Computed values

| Crystal | Space group | Case | Functional | Remark | Result |
|---|---|---|---|---|---|
| tetragonal Cu14ZnIn | P4/mmm | neutral H at an interstitial site, 32-atom supercell | GGA-PBEsol | - | D(E) averaged from about 0.4 eV below to about 0.4 eV above EF 0.287 states/eV per atom |
| tetragonal Sr2Au2Bi | P4/mbm | - | r2SCAN-L | - | D(E) averaged from about 0.4 eV below to about 0.4 eV above EF 0.526 states/eV per atom |
| orthorhombic YbCrO3 | Pnma | O-site N (5-fold site), 1 out of 24 | GGA-PBEsol | 4f levels left out; 4f moments left out | total spin magnetic moment of the cell 23 μ_B; largest on-site spin moment 2.727 μ_B |
| tetragonal Ta3Nb | P4/mmm | neutral Ta vacancy (next to 4 Nb and 4 Ta), supercell of 32 atoms, under tantalum-rich conditions | mBEEF | doubtful: it includes the strain energy of another functional's geometry | energy of formation 2.99 eV |
| Mg2FeTaO6 | R3 | neutral Ta-on-Fe antisite, 40-atom cell | GGA-PBEsol | not the ground state | total spin magnetic moment of the cell 13 μ_B; largest on-site spin moment 3.511 μ_B |
| monoclinic LiTlZnSe2 (010) | C2/m | thickness t = 6.2 Å | HSE12+SOC | - | valence band maximum below the vacuum level 5.65 eV |
| anti-ThCr2Si2-type La2BiO2 | - | O-site B, 1 out of 10 | SevenNet-0 (machine-learned potential) | - | substitution energy 7.32 eV |
| IrB | - | slab model of the (11-20) surface, about 14 Å thick, with rhodium in place of the outermost iridium | r²SCAN | - | electron work function 5.04 eV |
| trigonal Ru2CoNi3 (11-20) | P3m1 | thickness t = 7.8 Å | r²SCAN | - | net spin moment 0.78 Bohr magnetons per atom |
| rhombohedral Ta2NbCo9 (0001) | R-3m | thickness t = 6.2 Å | r²SCAN | - | γ_surf 2.59 J/m2 |
| KRb3Te2Br8I4 | Pm | - | r²SCAN | - | formation energy -1.21 eV/atom |
| orthorhombic AgSnCrSe3 | Cmcm | - | GGA-PBEsol | - | computed bandgap 0.00 eV |
| monoclinic Sc2CoSiGe (010) | C2/m | thickness t = 7.9 Å | PET-OMat-S (machine-learned potential) | - | γ_surf 1.73 J/m2 |
| TiW2NbO8 | Cmm2 | (010) surface, 10.3 Å film | r2SCAN+SOC | doubtful: it includes the strain energy of another functional's geometry | γ_surf 1.36 J/m2 |
| cubic NaMoF6 (001) | Fm-3m | thickness t = 4.2 Å | GGA-PBEsol | - | γ_surf 0.08 J/m2 |
| monoclinic Mg2CdHgZn2Te6 | C2 | - | PET-OMat-S (machine-learned potential) | - | isotropic aggregate VS 1.701 km s⁻¹; Debye temperature (elastic) 176.0 K |
| PdZn7 | Fm-3m | Al substituting for Zn (next to 12 Zn), 1 in 28 | HSE | - | D(E) averaged from about 0.4 eV below to about 0.4 eV above EF 0.245 states/eV per atom |
| tetragonal Sc5RhIn4 | P4/mmm | - | LDA | doubtful | D(E) averaged from about 0.2 eV below to about 0.2 eV above EF 0.846 states/eV per atom |
| tetragonal Sc5Al3 | P4/mmm | neutral He at an interstitial site, 32-atom supercell | GGA-PBEsol | - | D(E) averaged from about 0.4 eV below to about 0.4 eV above EF 0.877 states/eV per atom |
| Ba2MnReO6 | I4/mmm | - | GGA-PBEsol | - | D(E) averaged from about 0.4 eV below to about 0.4 eV above EF 0.423 states/eV per atom; spin polarization near EF -13.37 %; largest on-site spin moment 3.631 μ_B |
| tetragonal V2Fe4Ni5Pt | I4mm | - | GGA-PBEsol | - | average volume per atom 11.4 Å^3/atom |
| hexagonal SrIn5 (10-10) | P6/mmm | thickness t = 17.9 Å | LDA | - | electron work function 4.02 eV |
| W2RuNi2Si4 | P3m1 | (11-20) surface, 7.8 Å film | r2SCAN+rVV10 | - | D(E) averaged from about 0.2 eV below to about 0.2 eV above EF 0.427 states/eV per atom |
| trigonal Ag2CrO2 (10-10) | P-3m1 | thickness t = 5.0 Å | HSE12s | - | net spin moment 0.60 Bohr magnetons per atom |
| NdSF | P4/nmm | (001) surface, 13.6 Å film | r²SCAN | doubtful: the cell isn't fully relaxed | valence band maximum below the vacuum level 6.72 eV |
| rhombohedral MgHg2ZnS4 | R3m | - | r²SCAN | - | me* 0.12 m₀ |
| HfTi2VO8 | Immm | (001) surface, 9.9 Å film | r²SCAN | - | net spin moment 0.08 Bohr magnetons per atom |
| tetragonal Sc5Ag4Zn | P4/mmm | - | GGA-PBEsol | - | D(E) averaged from about 0.2 eV below to about 0.2 eV above EF 0.830 states/eV per atom |
| monoclinic Ca2AgGa5 | P2_1/m | neutral Ag vacancy, 32-atom supercell | GGA-PBEsol | - | mean outward NN displacement Δr around the defect -0.184 Å; largest displacement magnitude among host-lattice atoms 0.301 Å |
| orthorhombic Tl2CdSe2 | Pbam | - | r²SCAN | doubtful: two programs disagree under PBEsol | lattice constant a 6.293 Å |
| tetragonal ScAuAg | I4mm | - | PET-OMat-S (machine-learned potential) | without LO-TO splitting | maximum zone-center phonon frequency (no LO-TO splitting) 211 cm^-1 |
| rhombohedral AgSnCl3 | R-3 | - | PET-MAD-S 1.6 (machine-learned potential) | - | elastic stiffness c44 2.69 GPa; Hill-averaged Poisson ratio 0.438; longitudinal sound speed in the polycrystalline material 2.564 km s⁻¹; isotropic aggregate VS 0.854 km s⁻¹; Debye temperature (elastic) 95.92 K |